Simulation summary

crystal, space group, method, result
alpha-LuAlB₄, -, r2SCAN, mean Bader charge (Lu) 1.70 e; mean Bader charge (Al) 2.23 e; mean Bader charge (B) -0.98 e
Na₂PuSnTe₄, "P2/m, #10", r2SCAN+rVV10, mean Bader charge (Na) 0.85 e; mean Bader charge (Pu) 1.60 e; mean Bader charge (Sn) 0.83 e; mean Bader charge (Te) -1.03 e
YRuIrB₂, "I4̄m2, #119", r2SCAN, mean Bader charge (Y) 1.83 e; mean Bader charge (Ru) -0.43 e; mean Bader charge (Ir) -0.97 e; mean Bader charge (B) -0.22 e
NaCu₂TaS₄, "Ama2, #40", r2SCAN, mean Bader charge (Na) 0.91 e; mean Bader charge (Cu) 0.48 e; mean Bader charge (Ta) 1.94 e; mean Bader charge (S) -0.95 e
LiU₂O₆, "Pnn2, #34", r2SCAN+U, mean Bader charge (Li) 0.91 e; mean Bader charge (U) 2.96 e; mean Bader charge (O) -1.14 e
CdPoI₆, "C2/m, #12", r2SCAN+rVV10, mean Bader charge (Cd) 0.88 e; mean Bader charge (Po) 1.17 e; mean Bader charge (I) -0.34 e
ZnPt(CN)₆, "Fm3̄m, #225", r2SCAN, mean Bader charge (Zn) 1.46 e; mean Bader charge (Pt) 1.08 e; mean Bader charge (C) 0.95 e; mean Bader charge (N) -1.37 e
LaZnIn, P63/mmc, r2SCAN, mean Bader charge (La) 1.40 e; mean Bader charge (Zn) -0.48 e; mean Bader charge (In) -0.91 e
YScNiRu, "F4̄3m, #216", r2SCAN, mean Bader charge (Y) 1.50 e; mean Bader charge (Sc) 1.49 e; mean Bader charge (Ni) -1.14 e; mean Bader charge (Ru) -1.85 e
LiVP2O7, P21, r2SCAN+U, mean Bader charge (Li) 0.92 e; mean Bader charge (V) 2.07 e; mean Bader charge (P) 3.89 e; mean Bader charge (O) -1.54 e
TlPbO2Br, P21/m, r2SCAN+rVV10, mean Bader charge (Tl) 1.47 e; mean Bader charge (Pb) 1.32 e; mean Bader charge (Br) -0.53 e; mean Bader charge (O) -1.13 e
Fe₃Al₂Ge, "P6₃/mmc, #194", r2SCAN, mean Bader charge (Fe) -0.54 e; mean Bader charge (Al) 1.22 e; mean Bader charge (Ge) -0.83 e